First-principles data

TiNbS4 (space group C2/m) by r2SCAN+rVV10 -> electron occupation of the 3d subshell per titanium atom 2.7, DOS-weighted average of E − E_F over occupied Ti 3d states -3.50 eV, electron occupation of the 4d subshell per niobium atom 3.9, electron occupation of the 3p subshell per sulfur atom 4.5, DOS-weighted average of E − E_F over occupied S 3p states -3.55 eV
RbAg2VO4 (space group I-42m) by r2SCAN -> electron occupation of the 2p subshell per oxygen atom 4.9, barycentre of the filled part of the O 2p band referenced to the valence band edge E_v -3.43 eV
Ca2AuGa7 (space group P-4m2) by r2SCAN -> electron occupation of the 5d subshell per gold atom 9.6, DOS-weighted average of E − E_F over occupied Au 5d states -5.18 eV, electron occupation of the 4s subshell per gallium atom 1.1, DOS-weighted average of E − E_F over occupied Ga 4s states -6.85 eV, electron occupation of the 4p subshell per gallium atom 2.4, DOS-weighted average of E − E_F over occupied Ga 4p states -3.57 eV
face-centered cubic yttrium by r2SCAN -> electron occupation of the 4d subshell per yttrium atom 2.1, DOS-weighted average of E − E_F over occupied Y 4d states -0.84 eV
Ca5C2Se (space group Cm) by r2SCAN -> electron occupation of the 2p subshell per carbon atom 3.4, electron occupation of the 4p subshell per selenium atom 5.4, DOS-weighted average of E − E_F over occupied Se 4p states -3.72 eV
La2YPd4Sn3 (space group P-4m2) by r2SCAN -> electron occupation of the 5d subshell per lanthanum atom 2.0, DOS-weighted average of E − E_F over occupied La 5d states -1.99 eV, electron occupation of the 4f subshell per lanthanum atom 0.1, DOS-weighted average of E − E_F over occupied La 4f states -1.74 eV, electron occupation of the 4d subshell per yttrium atom 2.0, DOS-weighted average of E − E_F over occupied Y 4d states -2.37 eV
Pt5TlAs (space group P4/mmm) by r2SCAN -> electron occupation of the 5d subshell per platinum atom 9.0, DOS-weighted average of E − E_F over occupied Pt 5d states -3.33 eV, electron occupation of the 6s subshell per thallium atom 1.3, DOS-weighted average of E − E_F over occupied Tl 6s states -7.72 eV, electron occupation of the 6p subshell per thallium atom 2.1, DOS-weighted average of E − E_F over occupied Tl 6p states -4.70 eV
C4H8N2OS (space group P21/c) by r2SCAN+rVV10 -> electron occupation of the 2p subshell per nitrogen atom 3.8, barycentre of the filled part of the N 2p band referenced to the valence band edge E_v -6.12 eV, electron occupation of the 3p subshell per sulfur atom 4.4, barycentre of the filled part of the S 3p band referenced to the valence band edge E_v -1.06 eV
In2HfTeO8 (space group Cmmm) by r2SCAN -> electron occupation of the 5s subshell per tellurium atom 0.7, barycentre of the filled part of the Te 5s band referenced to the valence band edge E_v -9.58 eV, electron occupation of the 5p subshell per tellurium atom 1.2, barycentre of the filled part of the Te 5p band referenced to the valence band edge E_v -5.60 eV, electron occupation of the 2p subshell per oxygen atom 5.0, barycentre of the filled part of the O 2p band referenced to the valence band edge E_v -2.33 eV
La4SnBiN (space group Cmcm) by r2SCAN+rVV10 -> electron occupation of the 2p subshell per nitrogen atom 3.8, DOS-weighted average of E − E_F over occupied N 2p states -3.31 eV
NbVNi (space group Imma) by r2SCAN -> electron occupation of the 4d subshell per niobium atom 4.3, DOS-weighted average of E − E_F over occupied Nb 4d states -2.04 eV, electron occupation of the 3d subshell per vanadium atom 4.0, DOS-weighted average of E − E_F over occupied V 3d states -1.83 eV, electron occupation of the 3d subshell per nickel atom 8.7, DOS-weighted average of E − E_F over occupied Ni 3d states -2.67 eV
MgCr3(SO4)6 (space group P1) by r2SCAN+U -> electron occupation of the 3d subshell per chromium atom 4.0, barycentre of the filled part of the Cr 3d band referenced to the valence band edge E_v -2.78 eV, electron occupation of the 3p subshell per sulfur atom 1.2, barycentre of the filled part of the S 3p band referenced to the valence band edge E_v -6.76 eV, electron occupation of the 2p subshell per oxygen atom 4.9, barycentre of the filled part of the O 2p band referenced to the valence band edge E_v -3.57 eV